Simulation summary

[PBEsol] grain-boundary diffusion of Cu along the Σ11 (113)[1-10] symmetric tilt boundary of fcc Rh (remark: the same calculation in r2SCAN missed its lab check): energy of the substitutional Cu above the most stable state of Cu there = 0.00 eV, energy of the pair of substitutional Cu and a vacancy on Rh sites above the most stable state of Cu there = 1.72 eV, energy of the Cu interstitial or interstitialcy above the most stable state of Cu there = 2.82 eV
[RPBE] Cu diffusion along the Rh(111)/N-terminated TiN(111) coincidence interface, 16:13 coincidence cell, rotation angle 13.9°, TiN strained by -0.4% and -0.4% (remark: the same calculation in r2SCAN missed its lab check; an idealized interface): energy of the substitutional Cu above the most stable state of Cu there = 0.00 eV, energy of the pair of substitutional Cu and a vacancy on Rh sites above the most stable state of Cu there = 0.33 eV
[PBEsol] Cu diffusion along the coincidence interface of Ru(0001) with Ti(0001), matched at 16:13 surface cells, rotated by 13.9°, Ti strained by 2.2% and 2.2% (remark: the same calculation in r2SCAN missed its lab check; an idealized interface): energy of the substitutional Cu above the most stable state of Cu there = 0.00 eV
[RPBE] Cu diffusion along the Al(111)/N-terminated TiN(111) coincidence interface, 13:12 coincidence cell, rotation angle 16.1°, TiN strained by -1.7% and -1.7% (remark: the same calculation in r2SCAN missed its lab check; an idealized interface; the clean interface may be only metastable): energy of the substitutional Cu above the most stable state of Cu there = 0.00 eV, energy of the pair of substitutional Cu and a vacancy on Al sites above the most stable state of Cu there = 0.33 eV, energy of the Cu interstitial or interstitialcy above the most stable state of Cu there = 0.84 eV